Simulation summary

Compound, Space group, Functional, Bulk modulus [GPa]
BiCu2S4Sb, P21/c, r²SCAN+rVV10, 60
InK3S3, C2/m, r²SCAN, 22
Cu3NbO6, Ia-3, r²SCAN, 180
silver(II) sulfate (AgSO4), C2/c, r²SCAN, 24
B2FeLu, Pnma, r²SCAN, 153
NaPt2Cu3, P6/mmm, r²SCAN, 128
Co2SnTh, Fm-3m, r²SCAN, 122
Ni2Pt3Si3, Pbam, r²SCAN, 194
Ba2MgH6, P63mc, r²SCAN+rVV10, 40
In3Pd3RhZn, Fd-3m, r²SCAN+rVV10, 155
SrFeO4, P21/c, r²SCAN+U, 62
Se12SnTh4Y2, C2/m, r²SCAN+rVV10, 30